First-principles data

ωB97M-V/SMD//B3LYP-D4 with 12 explicit outer waters run on dissociation step [Sc(C2O4)(H2O)5]⁺ = [Sc(C2O4)(OH)(H2O)4] + H⁺ (aqueous), ligand, in any protonation state: oxalate (remark: this method missed its lab check; the method's mean absolute error on like measurements is 1.6 log units) finished: pKa at 25 °C = 6.7, standard Gibbs energy of reaction at 25 °C = 38.3 kJ/mol
B2GP-PLYP-D3(BJ)//ωB97X-D3(BJ) run on gas-phase dissociative electron attachment e⁻ + Ni(Me-amd)2 → Ni(Me-amd)⁻ (rearranged) + Me-amd, Me-amd: N,N'-dimethylacetamidinato (remark: not checked against measurements; lacks the spin-orbit correction) finished: thermochemical threshold energy at 0 K = 3.02 eV
r2SCAN meta-GGA run on Ti at the coincidence interface of Mo(110) with β-Si3N4(0001), one solute atom per 1.05 nm², matched at 15:2 surface cells, rotated by 19.5°, Si3N4 strained by 3.6% and 1.5% (remark: this method missed its lab check; an idealized interface, with no sites tried inside the Si3N4; the fracture surfaces are metastable; the parted face has a broken bond, near which the guest sits; includes a transfer of charge that parted faces wouldn't have) finished: Rice-Wang change in the work of separation per solute atom (negative if embrittling) (solute on the Si3N4 fracture surface) = -2.00 eV, change in the work of separation per area (solute on the Si3N4 fracture surface) = -0.30 J/m²
harmonic transition-state theory on RPBE//rev-vdW-DF2 run on the reaction AlCl3* → AlCl2* + Cl* on Al/Sc-terminated Al3Sc(111) precovered with 16.4 Al per nm², 1.16 nm² cell (remark: the surface itself rearranges; may be too fast, as any rise to the separated fragments isn't counted; further bonds break past the saddle) finished: log10 of the reaction probability per collision from the gas (300 °C) = 0.0
DD-PBE0 on HSE06 geometries run on gallium nitride (GaN), Re dopant on a Ga site, +1 charge state, S = 1/2, symmetry close to Cs finished: net spin on all the Ga atoms = 0.08 electrons, net spin on all the N atoms = 0.19 electrons, net spin on all the Re atoms = 0.72 electrons
r2SCAN+rVV10 on rev-vdW-DF2 geometries run on bare Co(0001), ordered monolayer of the carboxylic acid C19H38O2 (R-COOH → RCOO* + ½ H2, R = octadecyl) (remark: not checked against measurements; a small difference, which magnifies errors) finished: reaction energy per added molecule (on going from 3.81 to 4.76 per nm², negative if favourable) = -2.6 eV, reaction energy per added molecule (on going from 4.76 to 5.44 per nm², negative if favourable) = -2.8 eV
rev-vdW-DF2 run on BH2 adsorbed on Mo(110) precovered with 6.2 I per nm², 1.12 nm² cell finished: shortest bond from adsorbate B to surface Mo = 2.19 Å, shortest bond from adsorbate H to surface Mo = 1.86 Å, longest B-H bond length within the adsorbate = 1.31 Å
optB88-vdW//rev-vdW-DF2 run on IrCp(CO)2 adsorbed on Ir(111) precovered with 5.6 NH per nm², simulation cell of 1.61 nm² in the surface plane (remark: the same calculation in rev-vdW-DF2 missed its lab check on clean surfaces; the layer rearranges into a lower form than its reference; an adsorbate's ring lies on the surface, and has nearly left its metal; the layer has a lower arrangement that the search missed; the search may have missed a lower arrangement of the layer; it binds differently on the clean surface) finished: change in adsorption energy from the clean surface (positive if weaker) = 1.03 eV
RPBE//rev-vdW-DF2 run on (CH3)3CNH2 on Ru(0001) with 2.9 TMM nm⁻² preadsorbed, 1.02 nm² cell, tmm: trimethylenemethane (remark: the same calculation in rev-vdW-DF2 missed its lab check on clean surfaces) finished: adsorption energy (negative if bound) = 0.14 eV
r2SCAN meta-GGA run on C in Fd-3m, S on C's site next to a vacancy of C, net spin 0 μB at charge 0 and 1 μB at charge -1 (remark: such energies were too low in their lab check) finished: vertical emission energy if radiative (electron capture at charge 0) = 1.14 eV, vertical photoionization energy (electron release from charge -1) = 1.53 eV, vertical emission energy if radiative (hole capture at charge -1) = 2.83 eV, vertical photoionization energy (hole release from charge 0) = 3.22 eV
PBEsol on r2SCAN+rVV10 geometries run on unsupported (-111) nanosheet comprising 6 cationic layers of m-ZrO2 (P21/c), unpassivated slab, 1 substitutional La at Zr and 1 substitutional F at O per 44 Å² in-plane cell, dopants in the second cation plane from the surface (remark: the same calculation in r2SCAN+rVV10 missed its lab check) finished: segregation energy from the film's middle (negative if favorable) = -0.108 eV per La
r2SCAN meta-GGA run on amorphous InZnO_x (In/Zn = 1/3), O atom (bonded to 5 Zn; 3.78 Å from the defect) at an O vacancy (charge 0; the missing O was bonded to 2 In and 1 Zn; nearest metals Zn at 1.2 Å, In at 1.9 Å, In at 2.1 Å, Zn at 3.2 Å and Zn at 3.4 Å) (remark: not checked against measurements; a learned potential made the glass; with the core hole its sign may differ) finished: initial-state O 1s binding-energy shift (relative to its element's mean in the defect-free film) = -0.06 eV, initial-state O 1s binding-energy shift (relative to the same atom without the defect) = 0.17 eV